How well do first-principles methods describe C (Fd-3m)?

Band gap. Measurements give 5.33 eV (diamond, 298 K) and 5.5 eV (diamond, 300 K). Calculations give 5.30 eV with HSE06, 5.59 eV with dielectric-dependent hybrid r²SCAN and 4.33 eV with r²SCAN+rVV10.